formula, system, method, remark, Zr 3d5/2 core-level shift vs. Zr bonded to 4 N in gas-phase Zr(NMe2)4 [eV]
hydroxylated monoclinic ZrO2(-111) surface (4.5 bridging OH/nm²), "Zr atom (in C4H11N2Zr; bonded to 2 N and C, and to 2 O of the surface) of the adsorbed product of the step O-Zr(NMe2)3* → O-Zr(NMe2)(NMeCH2)* + HNMe2 (earlier: Zr(NMe2)4 binds at O-H and loses NMe2 as HNMe2), coverage 0.75 per nm²", HSE06 ΔSCF on r²SCAN+rVV10 geometries, not checked against measurements; the product may have lower forms; less sure for a transition metal in a compound, -0.25